Computed values

crystal, symmetry, method, calculated E_gap [eV]
Au₄Mg₂SiGeS₆Se₂, Cm, PBE0-1/3, 2.79